formula; space group; case; method; result
film of orthorhombic K2Se3(010) on cubic Cu3TaS4(100); -; -; r²SCAN+rVV10; "W_sep 0.59 J m⁻²; interface dipole -2.06 eV"
IrCu5Ga2; No. 55; 193Ir Mössbauer resonance; r2SCAN; "quadrupole splitting ΔE_Q of Ir -2.30 mm/s; V_zz(Ir) -13.0 ×10²¹ V/m²; EFG asymmetry parameter η at the Ir site 0.97"
KNaAl2O(AsO4)2; No. 62; at 300 K; r2SCAN; "median group velocity of heat-carrying phonons along the direction of lowest thermal conductivity 2.6 km/s; median heat-carrier lifetime in the least thermally conductive direction 3.5 ps"
paraelectric antimony sulphoiodide; -; -; vdW-DF-cx; B_0 23 GPa